Computed values

compound	symmetry	system	theory	remark	result
B2 IrAl	Pm-3m	Sn_Ir center, 1 in 16	DFT (LDA)	doubtful: it includes the strain energy of another functional's geometry	substitution energy 4.52 eV
MnFe3Si4	R3	Ga_Si center (next to 6 Fe, 1 Mn and 6 Si), 1 in 16	DFT-HSE06	-	density of states within about 0.4 eV of the Fermi level 0.174 states/eV per atom; spin polarisation near the Fermi level 40.75 %; net spin moment of the cell 34.98 μB; largest spin moment on one atom 3.230 μB